First-principles data

At the LDA on r²SCAN+rVV10 geometries level, Al_Hf at the 180° domain wall on (010) in polar orthorhombic HfO2 (space group Pca2_1) (with the tetragonal pattern reversed and the polar layers in register, which is locally Pbca, at +1% biaxial strain across the polar axis, charge -1, defect at (0, 0, 0) of the non-polar parent's cell, one defect per 53 Å² of wall, wall moving with oxygen crossing the cation plane) (remark: not checked against measurements; uncorrected for its images' field, which can attract the wall) shows an energy barrier for the domain wall to step through the defect in the easier direction of 0.682 eV, an activation energy of the single wall step that crosses the defect, taken in the harder direction of 0.884 eV, an overall activation energy for the domain wall to cross the defect, easier direction of 1.082 eV and a maximum cumulative energy rise as the domain wall passes the defect, harder direction of 1.084 eV. At the r²SCAN+rVV10 level, a free-standing (10-10) film of 12 cation layers cut from α (corundum, R-3c) Al2O3 (indexed on a 4.8 × 4.8 × 13.0 Å cell, with 3 NH3 taken up on each face per 62 Å² cell) (remark: not checked against measurements) shows a surface energy (mean of both faces, relative to the crystal and free NH3 at 0 K) of 1.31 J/m2, an excess energy over the bulk corundum-type α phase (space group R-3c) and isolated NH3 at 0 K of 209.7 meV per cation and a mean NH3 uptake energy per molecule, relative to the adsorbate-free film (negative if downhill) of -1.729 eV. At the ωB97X-D3(BJ) level, the gas-phase ligand-exchange reaction PtF6 + Si2H6 → PtHF5 + SiH3SiH2F (remark: a species has a lower, rearranged form) shows a r(Pt–H) for the bond formed in the first product of 1.54 angstrom, a Pt-H Mayer BO (bond formed, product 1) of 0.87 and a q_Hirshfeld(Pt) in product 1 of 0.90 e. At the HSE06 on r²SCAN geometries level, an O atom (bonded to 3 In and 1 Ga; 2.74 Å from the defect) at an O vacancy (charge 0; the missing O was bonded to 2 In, 1 Ga and 1 Zn; nearest metals Zn at 1.5 Å, Ga at 1.6 Å, In at 2.3 Å, In at 2.6 Å and Zn at 3.8 Å) in low-density amorphous structure of InGaZnO4 at 5.53 grams per cubic centimetre (remark: such values missed their lab check; a learned potential made the glass) shows a ¹⁷O QCC (C_Q) of -2.82 MHz. At the rev-vdW-DF2 level, Co(CO)(NO) on Co/Si-terminated CoSi(100) with 15.4 preadsorbed Si atoms per nm² (surface cell area 1.17 nm²) (remark: the surface itself rearranges; the layer rearranges into a higher form than its reference, and a lower one may exist) shows a net Bader charge of the adsorbate of -1.91 e, a ΔΦ_ads of 0.32 eV and a harmonic ν_max of the adsorbate of 1957 cm⁻¹. At the PBE0-D3(BJ) on r²SCAN+rVV10 geometries level, the reaction Si-O + H2 → Si-H + H-O of one molecule with one Si-O bond in a-SiOC (9 at.% C, H-free, Si42C10O64 supercell) (scission of a representative 1.61 Å bond, with 4 O around the attacked silicon and 2 Si subtending 121° at the leaving oxygen) (remark: the glass is a bond-switching model) shows a theoretical band gap Eg at Γ of the pristine host (no molecule present) of 7.16 eV and a theoretical Γ-point band gap of the supercell in the pre-reaction complex of 7.18 eV. At the rev-vdW-DF2 level, SiH4/Rh(111), clean surface (coverage 1.01 per nm², reacted: split into SiH (on Rh) and 3 × H (on Rh), 3 Si-H bonds opened) shows a shortest Si_ads–Rh_surf bond distance of 2.29 angstrom. According to ωB97M-V//r²SCAN+rVV10, the reaction N-H* + Hf(NO3)4 → N-Hf(NO3)3* + HNO3 at a full inhibitor layer of acetylacetone (enol) (bound by Hacac + NH2* → C5H7O2* + NH3; 3.4 per nm²), less one molecule per cell, on amorphous Si3N4 surface with 4.3 NH2 nm⁻² and 4.3 NH nm⁻² (1.16 nm² supercell) (remark: not checked against measurements; from a constrained structure, not a true saddle; its edge-sharing tetrahedra may be unusually reactive; one patch of a glass that a learned potential made; the slab has a lower form; the true top may be higher) has a ΔETS (vs. separated reactants) of 1.01 eV, an activation energy from the adsorbed state of 2.68 eV and a transition-state destabilization by the inhibitor (positive if raised), inhibited minus uninhibited surface at their respective best sites of 1.80 eV. At the DFT-r2SCAN level, a Zn atom (neighbours O at 1.97, 2.01, 2.03 and 2.49 Å; H at 1.66 Å; nearest metal Zn at 3.04 Å; 1.66 Å from the defect) at an O vacancy holding two H (charge 0; as two H on metals; the missing O was bonded to 1 In, 1 Ga and 2 Zn; nearest metals In at 1.9 Å, Ga at 2.0 Å, Zn at 2.1 Å, Zn at 2.2 Å and Zn at 3.6 Å) in amorphous In-Ga-Zn oxide (In:Ga:Zn = 2:1:1) (remark: not checked against measurements; a learned potential made the glass; with the core hole its sign may differ) shows a Zn 1s BE shift (initial state only) vs. mean Zn BE of the defect-free film of 0.47 eV and an initial-state Zn 1s core-level shift (CLS) from the same atom's binding energy in the pristine structure of 0.41 eV. At the r²SCAN+rVV10 level, a top Hf atom (originally bonded to 5 O) carrying 1 CF3COO (the surface has 1 H on its O atoms) on clean a-HfO2 (1.19 nm² surface cell) (remark: one patch of a glass that a learned potential made) shows a Bader charge of the Hf atom of 2.73 e, a Σq_Bader over the ligands of -0.76 e, a Δz(Hf), outward positive of 0.10 angstrom, a shortest bond distance from the Hf atom to the surface of 2.03 angstrom and a number of surface atoms still bonded to the Hf atom of 5. According to DFT-HSE06, In/Lu co-substituted wurtzite AlN with cation-site fractions of 8.33% In and 8.33% Lu (0 GPa, Al40In4Lu4N48 quasirandom supercell, single configuration) has a c-axis longitudinal acoustic velocity with piezoelectric stiffening of 8.87 km/s. At the PBE0-D3(BJ)//ωB97X-D3(BJ) level, the gas-phase ion-pair dissociation e⁻ + GeCl2(OH2) → GeCl(OH2)⁺ + Cl⁻ + e⁻ (remark: not checked against measurements) shows a thermochemical threshold at 0 K of 7.11 eV. According to RPBE + transition-state theory with r²SCAN vibrations, V_Al–V_Ta complex in Al3Ta intermetallic [I4/mmm] (D0_22 structure) (remark: the same calculation in r2SCAN missed its lab check on diffusion in compounds; a lower path may exist) has a base-10 logarithm of the c-axis defect diffusivity in cm²/s at 300 °C of -29.4. According to rev-vdW-DF2, the band of the scissor of NH2 bonded to Al (3 modes per cell) at the reacting site before the step N-H* + Hf(NEtMe)4 → N-Hf(NEtMe)3* + HNEtMe on AlN(10-10) surface with each top-layer Al capped by one NH2 and each top-layer N by one H (cell area 0.9 nm²) (remark: not checked against measurements) has an integrated IR absorption intensity per cell, polarised along the surface normal of 47 km/mol. At the RPBE level, La2O3 [P-3m1] (A-type structure, in shear on (11-20) along [0001], other stresses relaxed) (remark: not checked against measurements; the indices depend on the axes' setting, which may be turned 180° about c from the usual one) shows an engineering shear strain at peak shear stress of 45.5 %. At the LAK on r²SCAN geometries level, a Ga atom (bonded to 4 O; 3.77 Å from the defect) at an O vacancy (charge +2; the missing O was bonded to 3 Ga; nearest metals Ga at 1.7 Å, Ga at 1.9 Å, Zn at 3.1 Å, Zn at 3.3 Å and Ga at 3.4 Å) in amorphous In-Ga-Zn oxide (In:Ga:Zn = 1:3:2) (remark: such values missed their lab check; a learned potential made the glass; includes a lasting rearrangement of the glass) shows a C_Q (e²qQ/h) of ⁷¹Ga of -10.1 MHz. At the ωB97M-V/C-PCM//B3LYP-D4 level, the Si(CH3)(OSiH3)3 + H2O2 reaction yielding Si(CH3)(OOH)(OSiH3)2 + SiH3(OH) in water (non-ionized species at 1 mol·L⁻¹ in pure water, solvent not modeled explicitly) (remark: checked against only a few measurements) shows a Gibbs free energy of reaction at 25 °C of 27.6 kJ/mol. According to ωB97M-V//ωB97X-D3(BJ), the gas-phase dissociation HfMe2⁺ → HfMe + CH3⁺ (remark: not checked against measurements) has a D(0 K) of 6.32 eV. At the rev-vdW-DF2 level, ligand loss from adsorbed Ru(cyclo[C(CHCH3)CHCHCHCHCH])(chd) to give Ru(chd)* and cyclo[C(CHCH3)CHCHCHCHCH]* on Ru(10-11) (chd: 1,3-cyclohexadiene) (remark: this method puts whole depositions too far uphill) shows an energy change of the surface reaction, each species adsorbed on its own of -0.33 eV. At the PBE0-D3(BJ)//ωB97X-D3(BJ) level, the gas-phase ion-pair dissociation e⁻ + GeFBr → GeF⁺ + Br⁻ + e⁻ (remark: not checked against measurements) shows a thermochemical threshold at 0 K of 7.94 eV. According to LAK on r²SCAN geometries, an O atom (bonded to 2 In and 2 Zn at 1.93 to 2.51 Å) in a-In–Ga–Zn–O with cation ratio In:Ga:Zn = 5:1:3 (defect-free, melt-quenched sample 2) (remark: such values missed their lab check; a learned potential made the glass) has a ¹⁷O QCC (C_Q) of 2.49 MHz. At the r²SCAN + SOC level, YCu4Al8 [I4/mmm] (r2SCAN structure) shows a ballistic conductance per unit area across the (001) plane of 0.452 ×10¹⁵ S/m², a ballistic conductance per unit area across the (100) plane of 0.407 ×10¹⁵ S/m², a ballistic conductance per unit area across the (110) plane of 0.439 ×10¹⁵ S/m², a ballistic conductance per unit area across the (101) plane of 0.439 ×10¹⁵ S/m² and a ballistic conductance per unit area across the (111) plane of 0.435 ×10¹⁵ S/m². At the DFT-r2SCAN level, an O atom (bonded to 1 Ga and 3 Zn; 2.77 Å from the defect) at interstitial H (charge -1; as a hydroxyl; nearest metals Ga at 2.4 Å, Zn at 2.4 Å, Zn at 2.7 Å, Zn at 3.1 Å and Zn at 3.2 Å) in amorphous Ga-Zn oxide (Ga:Zn = 1:1) (remark: such values missed their lab check; a learned potential made the glass; metals trap two of the electrons, and in HSE06 such forms are almost never as stable as charge +1; includes a lasting rearrangement of the glass) shows a ¹⁷O QCC (C_Q) of 4.36 MHz and an asymmetry ηQ of the quadrupole coupling tensor of 0.84. According to DFT (LDA), polar orthorhombic (Pca21) Hf0.5Zr0.5O2 with Al on 6.25% of the cation sites, Y on 6.25% of the cation sites and compensating vacancies on 3.12% of the O sites (stress-free, one quasi-random Hf14Zr14Al2Y2O62 cell, uniform polarization reversal with oxygen crossing the cation planes, through Pbcm) (remark: not checked against measurements) has a ferroelectric switching barrier of 139.9 meV per formula unit, a reaction energy of polarization switching, E_final − E_initial, without dopant rearrangement of 4.6 meV per formula unit and a Ps along c (ΔP/2) of 76.4 μC cm⁻².